When one H2O molecule in a-ZnSnO3 (at the minimum-energy site of one simulation cell, centre 2.42 Å from the closest atom of the guest-free glass, closest contact H···O = 1.71 Å) is calculated with rev-vdW-DF2 on r2SCAN+rVV10 geometries (remark: not checked against measurements; a learned potential made the glass; for the intact gas, which may also react with the glass; the energy may include a settling of the glass; a lower site may be missing), the incorporation energy E_inc (free-gas reference, negative means bound) is -0.43 eV.

When a Ga atom (bonded to 4 O at 1.80 to 1.91 Å) in amorphous Ga-Zn oxide (Ga:Zn = 1:1) (defect-free, quenched sample 8) is calculated with HSE06 on r2SCAN geometries (remark: such values missed their lab check; a learned potential made the glass), the ⁷¹Ga quadrupole coupling constant (C_Q) is 18.6 MHz.

We ran HSE06 on V_O near the SiO2/relaxed Si0.25Ge0.75(001) interface (at a depth of 1.6 Å in amorphous SiO2 from interface 2, 2-fold coordinated by Si) (remark: one site in one model; one charge is only metastable; this method missed its lab check) and found that its ΔQ (+2/+1) is 4.0 amu^½ Å.

When a Ga atom (bonded to 4 O; 2.86 Å from the defect) at interstitial H (charge +1; as a hydroxyl; nearest metals Ga at 2.4 Å, Zn at 2.5 Å, Zn at 2.5 Å, Ga at 2.6 Å and Ga at 2.8 Å) in a-Ga-Zn-O (cation ratio Ga:Zn = 5:1) is calculated with r2SCAN (remark: such values missed their lab check; a learned potential made the glass), the ⁷¹Ga quadrupole coupling constant (C_Q) is 12.1 MHz and the asymmetry η_Q of the quadrupole coupling tensor is 0.33.

When an ordered monolayer of the phosphonic acid C11H25O4P (R-PO(OH)2 → RPO3H* + ½ H2, R = 11-hydroxyundecyl) on unfunctionalized TiN(100) (grafting density 4.48 molecules/nm², 2 per simulation cell) is calculated with rev-vdW-DF2 (remark: this kind of calculation missed its lab check; such changes were mostly too negative), the work function change upon coating is 0.87 eV.

When the gas-phase protolysis Rh(hfac)(CO)2 + CH3CH(CH3)OH → Rh(CH3CH(CH3)O)(CO)2 + Hhfac (Hhfac: hexafluoroacetylacetone (enol), hfac: hexafluoroacetylacetonate) is calculated with r2SCAN-D4//ωB97X-D3(BJ) (remark: the same calculation in ωB97M-V missed its lab check on transition metals' reaction enthalpies), the ΔH of reaction at 298 K is 122.9 kJ/mol.

When Ba at the Hf position complexed with a missing O atom (BaHf–VO) in baddeleyite-type HfO2 (charge -1, spin 1/2, on the O site with 3 Hf at a mean 2.08 Å, about C1 symmetry, nucleus: O with 3 Hf at 2.06 to 2.17 Å, 3.71 Å from the atom with the most spin) is calculated with r2SCAN on HSE06 geometries (remark: in a test radical the isotropic part was over 25% off the all-electron value), the ¹⁷O Fermi contact term is -9.07 MHz and the A_dip(¹⁷O) (A∥ = A_iso + 2A_dip) is -1.52 MHz.

When an O atom (bonded to 2 In and 1 Zn; to 3 In and 1 Zn without the defect; 3.43 Å from the defect) at an O vacancy holding one H (charge -1; as H on metal; the missing O was bonded to 4 In; nearest metals In at 2.0 Å, In at 2.2 Å, In at 2.3 Å, In at 2.4 Å and Zn at 3.3 Å) in a-In-Zn-O (cation ratio In:Zn = 5:1) is calculated with r2SCAN (remark: not checked against measurements; a learned potential made the glass; it may ionize in a larger cell; metals trap two of the electrons, and in HSE06 such forms are almost never as stable as charge +1; without the cell's charged background, about 0.2 eV higher per unit of positive charge; with the core hole its sign may differ), the initial-state O 1s core-level binding energy shift relative to the O average in the defect-free film is -0.45 eV and the O 1s binding energy shift in the initial-state approximation, relative to the same atom without the defect is -0.13 eV.

We ran HSE06 on vacancy-assisted diffusion of substitutional S on O sites in rutile GeO2 in P42/mnm (path: the lowest for long-range travel within one plane, charge +2) (remark: a rival form or path lies close; not checked against measurements) and found that its ΔP_min, lowest principal value of the transition-state elastic dipole tensor less the orientational average of the ground-state one (P > 0 for expansion) is -1.4 eV, its second-largest eigenvalue of the migration dipole tensor P_sad − ⟨P_gs⟩, ground state averaged over its orientations, positive sign for dilation is 6.7 eV and its max. principal value of the migration dipole tensor, transition state minus orientational average of the ground state (> 0 for expansion) is 8.7 eV.

We ran PW6B95-D3(BJ)//ωB97X-D3(BJ) on the pre-reaction complex of the gas-phase protolysis Zr(CH3O)3Cl + CH3OH → Zr(CH3O)4 + HCl (singlet state) (remark: not checked against measurements) and found that its ΔH_298 with respect to the isolated reactants is -48.5 kJ/mol.

When substitutional Pt complexed with substitutional S (PtSi–SSi) in Si (charge -2, C1 symmetry, local vibrational mode: the highest of 2, an asymmetric Si-S-Si stretch) is calculated with r2SCAN, the fractional contribution of the defect's sulfur atom to the kinetic energy of the mode is 0.51, the fractional contribution to the mode kinetic energy from a Si neighbour 2.11 Å away from the S of the defect is 0.26, the fractional contribution to the mode kinetic energy from a Si neighbour 2.10 Å away from the S of the defect is 0.18, the kinetic energy fraction of the mode localized on a Si atom near the defect is 0.03 and the angle of the mode eigenvector to a ⟨111⟩ axis at the defect's sulfur atom is 1 degrees.

When Pb on Cd's site in zinc-blende CdTe in F-43m (net spin 0 μB at charge +2 and 1 μB at charge +1) is calculated with r2SCAN (remark: one charge would lose its carrier to a band), the ΔQ (+2/+1) is 3.10 amu^½ Å and the maximum atomic displacement between charge states +2 and +1 is 0.10 angstrom.